Formula & Space group & Functional & Result \\
\hline
Au$_{3}$Pt$_{9}$Zr$_{9}$Y$_{3}$Sb$_{16}$ & P1 & r2SCAN with independent particles and HSE06's gap & spread of the onset of absorption between polarisations 0.04 eV; electronic permittivity by independent particles 24.04; limiting solar efficiency of a film 30 nm thick 17.4 %; absorption coefficient at 589 nm 66.20 per μm \\
Li2Cu5S5 & R-3m & r²SCAN & width of the clear window above the lowest plasmon 0.28 eV; width of the hyperbolic range of photon energy 0.54 eV; chroma C* 9; lightness L* 48; redness a* -7; yellowness b* -5 \\